Simulation summary

- clean NiAl(110) surface, surface Ni atom (bonded to 6 Al and 4 Ni, and to Mg of the adsorbate; 0.1 Å below the adsorbate-free surface's top heavy atom; one of 2 alike) beside intact adsorbed MgCp2, surface coverage 1.08 nm⁻²: r2SCAN ΔSCF on r2SCAN+rVV10 geometries (remark: its lab check passed, but had no case like this; partly dissociated, with a bond stretched by over 18%) Ni 2p3/2 core-electron binding energy (CEBE) from EF on a scale anchored to one measured line 852.69 eV, EB(Ni 2p3/2) − EB(substrate Ni 2p3/2) -0.18 eV, initial-state term of ΔEB(Ni 2p3/2) relative to the substrate line -0.16 eV, final-state (screening) contribution to the Ni 2p3/2 binding energy shift from the substrate line -0.02 eV
- bare (010) surface of NiSi (space group Pnma, b < a and b < c), surface Ni atom (bonded to 4 Si; level with the surface's top heavy atom; one of 4 alike): r2SCAN ΔSCF on r2SCAN+rVV10 geometries (remark: its lab check passed, but had no case like this; the thin slab distorts; the surface is metastable, as it has a lower form; its calibration, in a metal, may not carry over) Ni 2p3/2 core-electron binding energy (CEBE) from EF on a scale anchored to one measured line 852.90 eV